Calculated properties

## amorphous oxide with a metal composition of In:Ga:Zn = 2:3:1, Ga atom (bonded to 4 O; 3.70 Å from the defect) at interstitial H (charge +1; as a hydroxyl; nearest metals Ga at 2.6 Å, Zn at 2.6 Å, Ga at 2.6 Å, Ga at 2.9 Å and Ga at 3.3 Å)
HSE06 on r²SCAN geometries results
remark: such values missed their lab check; a learned potential made the glass
C_Q(⁷¹Ga): -9.2 MHz

## unsupported w-AlN(10-10) film (P6_3mc, 5 cation layers), bare
r²SCAN+rVV10 results
remark: the same calculation in HSE06 missed its lab check; the k-mesh can miss a band edge
ionisation energy I from bulk Ev (mean of top and bottom faces): 6.40 eV

## Mo3Si in amorphous form, melt-quenched
DFT (PBEsol) results
remark: not fully relaxed; a learned potential made the glass
typical Si–Si nearest-neighbor distance: 2.71 Å
typical distance from Si to its nearest Mo neighbor: 2.46 Å
typical Mo–Mo nearest-neighbor distance: 2.59 Å

## reactant complex of the gas-phase ligand exchange RhCl(CO)2 + Al(N(CH3)2)3 → Rh(N(CH3)2)(CO)2 + Al(N(CH3)2)2Cl, singlet
ωB97X-D3(BJ) results
separation of the aluminum and chlorine atoms between which the reaction forms a bond: 4.06 Å
Mayer bond order of the new Al–Cl bond made by the reaction: 0.00

## the first intermediate in the aqueous cleavage of the Ge-Ge bond of Ge(GeH3)(OH)2-GeH3 (a cluster model of germanium) by water, 3 further explicit waters, in pure water, associative path; at this point: adduct
B3LYP-D4/C-PCM results
Ge(central)–Ge(leaving) bond length: 2.442 Å

## H-precovered 4H-SiC(000-1) surface with bilayer steps, bare only where the reaction needs open sites, reaction SiH3* → SiH2* + H* (decomposition of an adsorbed fragment; the group's H moves to a surface Si atom that is two bonds from its site) at two neighbouring atoms of a step's edge (Si-SiH3 and bare Si), 2.62 nm² cell
ωB97M-V//r²SCAN+rVV10 results
remark: not checked against measurements
reaction energy: -0.15 eV

## cubic tantalum(IV) carbide (space group Fm-3m, #225), ruthenium hopping between interstitial positions
PBEsol on r²SCAN geometries results
remark: not checked against measurements
activation energy for migration in three dimensions: 1.12 eV
solution energy at the highest saddle point, relative to bulk Ru: 10.23 eV

## amorphous oxide with a metal composition of In:Ga:Zn = 2:1:3, O atom (bonded to 2 In and 2 Zn; 2.98 Å from the defect) at an O vacancy (charge +2; the missing O was bonded to 2 In, 1 Ga and 1 Zn; nearest metals In at 2.4 Å, In at 2.5 Å, Zn at 2.6 Å, Ga at 2.8 Å and Zn at 2.9 Å)
LAK on r²SCAN geometries results
remark: such values missed their lab check; a learned potential made the glass
C_Q (e²qQ/h) of ¹⁷O: -2.90 MHz

## Σ97 (5 5 12)[1-10] symmetric tilt grain boundary in bcc W
RPBE results
remark: the same calculation in r2SCAN missed its lab check
GB energy: 1.889 J/m²

## [Cu(H2O)4]⁺(aq) + C5H5N(aq) ⇌ [Cu(C5H5N)(H2O)2]⁺(aq) + 2 H2O, ligand, in any protonation state: pyridine
LC-ωPBE-D3(BJ)/SMD//B3LYP-D4 with no outer waters results
remark: the same calculation in ωB97M-V/SMD missed its lab check; the method's mean absolute error on like measurements is 8.8 log units
lg K for complex formation at 25 °C: 7.5

## Ru(0001) (clean surface), reaction Hf(NEtMe)4 → C12H31HfN4* + H* (by C-H scission; Hf(NEtMe)4 = tetrakis(ethylmethylamido)hafnium) at a full inhibitor layer of acetylacetone (enol) (bound by Hacac → C5H7O2* + ½ H2; 2.5 per nm²), less one molecule per cell,, 1.57 nm² cell
optB88-vdW//r²SCAN+rVV10 results
remark: not checked against measurements
apparent activation energy relative to the separated reactants: -0.62 eV
activation energy from the adsorbed state: 0.84 eV
change in transition-state energy due to the inhibitor (inhibited − uninhibited, most favorable site on each): 2.01 eV

## wurtzite AlN with Mg on 6.25% of the cation sites and Mo on 2.08% of the cation sites, stress-free, one quasi-random Al44Mg3MoN48 cell
r²SCAN+rVV10 results
mean Z* of N normal to the c axis: -2.53 e
mean Z*33 of N (3 ∥ c): -2.71 e